When a Pca2_1 ZrO$_{2}$ (111) slab in vacuum (8 cation layers) (without surface passivation, polar axis along [001]) is calculated with one-shot HSE06 on r²SCAN+rVV10 orbitals and geometries (remark: this method missed its lab check; the k-mesh can miss a band edge), the ionisation energy (from the bulk band edge, polarization's positive face) is 6.89 eV and the ionisation energy (from the bulk band edge, polarization's negative face) is 9.44 eV.
When the reaction O(surface) + 1/2 S2(g) → S(surface) + 1/2 O2(g) on initially bare surface of amorphous HfO$_{2}$ with sulfur replacing 0.8 oxygen atoms per square nanometer (A = 1.20 nm² per surface cell) is calculated with r²SCAN+rVV10 (remark: not checked against measurements; one patch of a glass that a learned potential made), the mean reaction energy (from zero up to this coverage) is 1.23 eV.
We ran r²SCAN-D4/SMD//B3LYP-D4 on the aqueous cleavage of the Si-O bond of Si(OH)2-O in the ring Si(OH)2O(SiH2O)2 (a cluster model of strained SiO2) by F⁻ (3 further explicit waters, etchant at 1 mol/L, associative path) (remark: this method missed its lab check) and found that its Gibbs energy of the reactant complex relative to the separated reactants (25 °C) is 5.0 kJ/mol, its Gibbs energy of the first transition state relative to the separated reactants (Si-F forms, 25 °C) is 30.8 kJ/mol, its Gibbs energy of the intermediate relative to the separated reactants (adduct, 25 °C) is 15.6 kJ/mol, its Gibbs energy of the second transition state relative to the separated reactants (Si-O breaks, 25 °C) is 35.5 kJ/mol and its Gibbs energy of the product complex relative to the separated reactants (25 °C) is 1.6 kJ/mol.
We ran optB88-vdW//rev-vdW-DF2 on Si$_{2}$H$_{6}$(ads) → SiH$_{3}$SiH$_{2}$(ads) + H(ads) on Mo(110) at a (CH$_{3}$)$_{3}$CN precoverage of 2.9 nm⁻² (lateral cell area: 1.75 nm²) (remark: not checked against measurements; it may split as it lands; an adsorbed state may be short-lived) and found that its reaction energy (each species adsorbed separately) is -2.44 eV.
We ran r²SCAN+rVV10 on rev-vdW-DF2 geometries on an ordered monolayer of the silanetriol C11H26O4Si (O-H* + R-Si(OH)3 → O-Si(OH)2R* + H2O, R = 11-hydroxyundecyl) on (101)-oriented α-cristobalite SiO$_{2}$ with 4.9 × 10¹⁴ single ≡Si-OH groups per cm² (surface density 2.45 molecules per nm², 1 in each cell) (remark: not checked against measurements; the silanes aren't cross-linked) and found that its reaction energy per molecule (from the uncoated surface and the gas, negative if favourable) is -1.63 eV.
When a Si atom (in C3H9Si; bonded to 3 C, and to Ta of the surface) of reacted SiMe3Cl (split into C3H9Si (on Ta) and Cl (on Ta)) on bare cubic TaN(100), distorted (coverage 0.65 per nm²) is calculated with r²SCAN ΔSCF on r²SCAN+rVV10 geometries (remark: not checked against measurements; the thin slab distorts; the surface is metastable, as it has a lower form; the slab is probably too thin, so it may be 0.4 eV off; other products may be lower), the core-level Si 2p3/2 binding-energy shift (relative to Si bonded to 3 C and Cl in gaseous SiMe3Cl, after adding the adsorbate-free surface's work function) is -4.23 eV, the initial-state part of the Si 2p3/2 shift (relative to Si bonded to 3 C and Cl in gaseous SiMe3Cl, after adding the adsorbate-free surface's work function) is -1.80 eV and the final-state (screening) part of the Si 2p3/2 shift (relative to Si bonded to 3 C and Cl in gaseous SiMe3Cl, after adding the adsorbate-free surface's work function) is -2.43 eV.
When the P21/c monoclinic phase of Hf$_{0.5}$Zr$_{0.5}$O$_{2}$ with Ti dopants occupying 6.25% of cation sites (polar-phase (001) in-plane lattice, ε$_{∥}$ = -3%, this phase in its lowest-energy epitaxial orientation, single quasirandom Hf$_{15}$Zr$_{15}$Ti$_{2}$O$_{64}$ supercell) is calculated with r²SCAN+rVV10, the effective coordination number of Ti is 5.8, the mean bond length of Ti is 1.989 Å, the effective coordination number of Hf is 6.6, the mean bond length of Hf is 2.101 Å, the effective coordination number of Zr is 6.6 and the mean bond length of Zr is 2.110 Å.
We ran rev-vdW-DF2 on the band of the rock of GeH3 bonded to Si (mixed with the motion of the slab's own bonds; 4 modes per cell) at the reacting site after the step Ge2H6(g) → GeH3* + GeH3* (at the two atoms of one dimer (bare Si and bare Si)) on otherwise H-covered Si0.25Ge0.75(001)-2×1 (2.5 nm² cell) (remark: not checked against measurements; the product may have lower forms) and found that its infrared intensity (per cell, field normal to the surface) is 0.5 km/mol.
When gaseous C5Me5 (name: pentamethylcyclopentadienyl radical) is calculated with CCSD(T)//ωB97X-D3(BJ) (remark: not checked against measurements), the vertical ionization energy is 7.17 eV, the vertical electron affinity is 1.09 eV and the anion vertical detachment energy is 1.51 eV.
When Si on Ti's site in TiN [Fm-3m] (rich limits set by the pure elements or spontaneous vacancies, ignoring other compounds) is calculated with DFT (r2SCAN) (remark: not checked against measurements), the solution energy (Ti-rich, Si from bulk Si) is 3.06 eV and the solution energy (N-rich, Si from bulk Si) is 0.84 eV.
When the reaction O-Si(SiCl3)Cl2* + H2O → O-Si(SiCl3)Cl(OH)* + HCl (co-reactant's ligand exchange; following O-H* + Si2Cl6 → O-Si(SiCl3)Cl2* + HCl; the grafted Si is bonded to one O of the surface; SiCl3 = trichlorosilyl) on non-crystalline InGaZnO$_{4}$ with 6.9 surface OH per nm² (lateral cell area of 1.16 nm²) is calculated with HSE06-D3(BJ)//r²SCAN+rVV10 (remark: not checked against measurements; one patch of a glass that a learned potential made), the adsorption energy before reaction (negative if bound) is -0.64 eV, the reaction energy (from the separated reactants to the separated products) is -0.04 eV, the reaction energy (from the separated reactants to the separated products, at the best site found) is -0.30 eV, the reaction energy (from the separated reactants to the adsorbed products, before desorption) is -0.44 eV and the desorption energy of the gaseous product is 0.40 eV.
We ran CCSD(T)//ωB97X-D3(BJ) on the appearance of Te⁺ from gas-phase TeH under electron impact (co-products: H + 2 e⁻) (remark: not checked against measurements) and found that its thermochemical threshold energy at 0 K is 11.55 eV.
We ran HSE06 on r²SCAN geometries on Sn substituting for In at the (110) antiphase boundary in cubic indium phosphide (InP) [F-43m] (after a lateral shift from the ideal structure, charge state +1) (remark: not checked against measurements; the reference site may not be converged) and found that its segregation energy (on the site nearest the fault plane, negative if bound) is -0.331 eV.
We ran ωB97M-V/SMD//B3LYP-D4 on the wet chemical oxidation of the Si-Si bond of Si(OH)$_{3}$-SiH$_{3}$ (Si cluster model) with aqueous H$_{2}$O$_{2}$ (6 additional explicit water molecules, 1 M etchant, stepwise oxidation) (remark: this method missed its lab check) and found that its electronic energy of the reactant complex relative to the separated reactants is -48.6 kJ/mol, its electronic energy of the first transition state relative to the separated reactants (Si-O forms and H transfer) is 8.7 kJ/mol, its electronic energy of the intermediate relative to the separated reactants (adduct) is -1.2 kJ/mol, its electronic energy of the second transition state relative to the separated reactants (Si-O forms, Si-Si breaks, O-O breaks and 2 H transfers) is 30.3 kJ/mol and its electronic energy of the product complex relative to the separated reactants is -603.5 kJ/mol.
When removal of one neutral chlorine atom from gaseous CoCl$_{2}$⁻ to leave CoCl⁻ is calculated with ωB97M-V//ωB97X-D3(BJ) (remark: not checked against measurements), the dissociation energy at 0 K is 5.33 eV.
When an H atom (of a hydroxyl; nearest O at 0.981 and 1.85 Å; its O has Ga at 1.92 Å (which has 4 O), Ga at 2.06 Å (5 O)) at interstitial H (charge -1; as a hydroxyl; nearest metals Ga at 2.4 Å, Ga at 2.5 Å, Ga at 2.5 Å, Ga at 2.6 Å and Ga at 2.9 Å) in amorphous Ga2O3 is calculated with LAK on r²SCAN geometries (remark: such values missed their lab check, which had only other elements; a learned potential made the glass; metals trap two of the electrons, and in HSE06 such forms are almost never as stable as charge +1), the quadrupole coupling C_Q of ²H is 0.239 MHz and the field-gradient asymmetry η is 0.05.
We ran hybrid DFT (HSE06) on titanium-site aluminum (Al$_{Ti}$) in anatase TiO$_{2}$ (charge 0, spin 1/2, about Cs symmetry, nucleus: O with 1 Al at 1.94 Å and 2 Ti at 2.07 to 2.28 Å, with the most spin) (remark: a lower, rearranged state exists) and found that its principal ¹⁷O hyperfine value (smallest in size) is 77.9 MHz, its principal ¹⁷O hyperfine value (middle in size) is 79.1 MHz, its principal ¹⁷O hyperfine value (largest in size) is -309 MHz and its core-polarization part of the isotropic ¹⁷O hyperfine coupling is 111 MHz.
We ran DFT (PBEsol) on randomly distributed H_N substitutional defects in trigonal tantalum nitride (Ta$_{2}$N) [P-3m1] (c = 3.0/100 per lattice site, or 9% relative to N sites only) and found that its density of states at the Fermi level is 0.41 states/(eV atom).
We ran r²SCAN-D4//PBE0-D3(BJ) on the gas-phase reaction V(NtBu)H3 → V(NtBu)H2 + H (remark: not checked against measurements) and found that its bond dissociation enthalpy at 298 K is 238.7 kJ/mol.
We ran ωB97X-D3(BJ) on the gas-phase silylation Ta((CH3)3CN)(N(CH3)2)3 + Si2H6 → Ta((CH3)3CN)(N(CH3)2)2(SiH3) + SiH3N(CH3)2 and found that its reaction entropy at 298 K and 1 bar is 42.5 J/(mol K) and its zero-point contribution to the reaction enthalpy is 2.7 kJ/mol.
We ran B2GP-PLYP-D3(BJ)//ωB97X-D3(BJ) on the gas-phase dissociative electron attachment e⁻ + GeF4 → GeF3⁻ + F (remark: not checked against measurements) and found that its thermochemical threshold energy at 0 K is 1.54 eV.
We ran HISS on O at an interstitial site in amorphous In-Ga-Zn oxide (In:Ga:Zn = 3:1:1 at. ratio) (at a site where it rests at charge 0 as a peroxide ion, with O bonded to Zn at 2.00 Å, In at 2.19 Å, In at 2.21 Å, and O bonded to In at 2.33 Å, In at 2.42 Å, Zn at 2.50 Å, In at 2.55 Å) (remark: a learned potential made the glass; not checked against measurements, and a related check on crystals missed; a single hole may be bound too weakly; one site in one model) and found that its transition level below conduction band (0/-1) is 1.20 eV, its transition level below conduction band (-1/-2) is 1.40 eV, its transition level above valence band (0/-1) is 1.81 eV and its transition level above valence band (-1/-2) is 1.60 eV.
We ran PBEsol + harmonic transition-state theory on rescaled r²SCAN geometries and vibrations on O migration by the interstitial mechanism in RuSi [Pm-3m] (remark: not checked against measurements; most of the impurity would be trapped at vacancies, so a measured diffusivity would be lower; reaching this path from the most stable site may cost more) and found that its log10 of the diffusivity in m²/s (100 °C) is -12.9, its log10 of the diffusivity in m²/s (400 °C) is -10.3, its log10 of the diffusivity in m²/s (800 °C) is -9.1, its activation energy of diffusion (Arrhenius slope at 400 °C) is 0.44 eV and its log10 of the diffusion prefactor D0 in m²/s (400 °C) is -7.0.
We ran r²SCAN on r²SCAN+rVV10 geometries on a C atom (bonded to H and 2 C) of gaseous 4-methylamino-3-penten-2-one (Hacnac) (one molecule in free space) and found that its Bader charge of C (ground state) is 0.00 e and its Bader charge of C (with the core hole, counting its charge) is -1.25 e.
When a Hf atom (bonded to 4 Cl, and to Co and 2 Si of the surface) of intact adsorbed HfCl4 on clean CoSi$_{2}$(111) surface with Si–Co–Si trilayer termination (surface coverage 0.91 nm⁻²) is calculated with r²SCAN+rVV10 (remark: at best metastable, as a reacted form is lower), the shortest bond length Hf-Cl is 2.32 Å, the longest bond length Hf-Cl is 2.53 Å, the bond length Hf-Co (to the surface) is 2.63 Å, the shortest bond length Hf-Si (to the surface) is 2.99 Å, the longest bond length Hf-Si (to the surface) is 3.00 Å and the height above the adsorbate-free surface's top heavy atom is 2.2 Å.
We ran transition-state theory with Eckart tunneling on PW6B95-D3(BJ)//ωB97X-D3(BJ) on the gas-phase oxygen transfer Ru(tmm)(CO)2 + N2O → RuO(tmm)(CO)2 + N2 (tmm: trimethylenemethane) (remark: the same calculation in ωB97M-V missed its lab check on rates; needs a change of spin, so may be far slower) and found that its log10 of the rate constant in cm³ molecule⁻¹ s⁻¹ (100 °C, singlet path, high-pressure limit) is -31.0, its log10 of the rate constant in cm³ molecule⁻¹ s⁻¹ (200 °C, singlet path, high-pressure limit) is -27.1, its log10 of the rate constant in cm³ molecule⁻¹ s⁻¹ (300 °C, singlet path, high-pressure limit) is -24.6 and its log10 of the rate constant in cm³ molecule⁻¹ s⁻¹ (400 °C, singlet path, high-pressure limit) is -22.8.
When the etch step H2O2(g) → H2O (near the surface, with no covalent bond to it) + O (on its neighbour Si and the site's own Si), with the surface's Si-Si (the named bond) parted (the first reaction of H2O2 near the Si-Si back bond of (*Si)SiF3; once the site has reacted with 2 HF) on H-terminated Si(100)-(2×1), one H per dimer atom (A = 1.18 nm² per surface cell) is calculated with RPBE//r²SCAN+rVV10 (remark: not checked against measurements), the adsorption energy before reaction (negative if bound) is 0.13 eV and the reaction energy (from the separated reactants to the product) is -4.85 eV.
We ran RPBE on titanium-site aluminum (Al$_{Ti}$) in orthorhombic titanium silicide (TiSi) [Pnma] (remark: not checked against measurements) and found that its formation energy relative to that of Al's most stable site (extreme Ti-rich limit, where a native defect costs no energy) is 4.45 eV, its formation energy relative to that of Al's most stable site (extreme Si-rich limit, where a native defect costs no energy) is 0.00 eV and its formation energy relative to that of Al's most stable site (chemical potentials midway between their two extremes) is 1.25 eV.
When Nb-substituted orthorhombic Pca2_1 ZrO$_{2}$ (Nb on 12.5% of cation sites) compensated by vacancies on 3.12% of cation sites (cell and ions relaxed to zero stress, single Zr$_{27}$Nb$_{4}$O$_{64}$ SQS cell, single-domain state, 1 along the long axis, 3 along P measured from the fluorite phase) is calculated with hybrid DFT (HSE06) (remark: not checked against measurements), the elastic constant C44 is 75 GPa, the elastic constant C55 is 65 GPa and the elastic constant C66 is 106 GPa.
When gaseous MoOBr3 (name: tribromooxomolybdenum) is calculated with ωB97M-V//ωB97X-D3(BJ) (remark: not checked against measurements), the adiabatic ionization energy is 8.58 eV, the vertical electron affinity is 2.89 eV, the adiabatic electron affinity is 3.38 eV and the anion vertical detachment energy is 3.73 eV.
We ran hybrid DFT (HSE06) on an interstitial H2 molecule in amorphous In-Ga-Zn oxide (In:Ga:Zn = 1:3:2) (mean over sites beside voids, Fermi level at the conduction band minimum, against H2 gas) (remark: a learned potential made the glass; not checked against measurements) and found that its formation energy (charge 0, where H2 stays whole) is 0.23 eV.
When a Zn atom (bonded to 5 O; 3.47 Å from the defect) at an O vacancy (charge +2; the missing O was bonded to 2 In and 1 Ga; nearest metals Ga at 2.4 Å, In at 2.6 Å, Ga at 3.2 Å, In at 3.3 Å and Zn at 3.4 Å) in amorphous multicomponent oxide with In, Ga and Zn cations in a mole ratio of 3:1:2 is calculated with HSE06 on r²SCAN geometries (remark: such values missed their lab check; a learned potential made the glass; the sign means little, as η is near 1), the quadrupole coupling C_Q of ⁶⁷Zn is -22.1 MHz.